Computed values

| formula | symmetry | case | method | result |
|---|---|---|---|---|
| MgGeSb2 | I-42d, #122 | at a pressure of 1.5 GPa | Hartree-Fock+SOC | calculated electronic band gap 5.68 eV |
| PdIn2 | Fm-3m, #225 | - | LDA | stiffness matrix element C44 30.66 GPa; polycrystalline Poisson's ratio ν (Hill average) 0.372; longitudinal wave velocity of the polycrystalline aggregate 3.959 km/s; transverse sound velocity vt of the polycrystalline aggregate 1.785 km/s; θD from elastic constants 218.7 K |
| HfZrCSe | R3m, #160 | lattice parameters set to HfZrCS values | HSEsol+SOC | calculated electronic band gap 0.00 eV |
| Li3Lu2ScPt3Sn3 | Imm2, #44 | lattice parameters set to Li3Lu2ScPt3Ge3 values | HSE06 | calculated electronic band gap 1.33 eV |
| InGa3Te3Se | P3m1, #156 | +0.75% equibiaxial strain in (0001) | HSE06+D3 | V/N 31.1 Å3/atom |
| RbNa2P | Fm-3m | - | PBEsol | lowest Γ-point phonon frequency excluding acoustic modes (imaginary reported as negative) 105.5 1/cm; signed birefringence (nε − nω) 0.000 |
| CaZnP | C2/m | - | PBEsol+D3(BJ) | formation enthalpy -0.80 eV/atom |
| Fe2Pd | Fd-3m, #227 | - | r2SCAN | V/N 13.1 Å3/atom |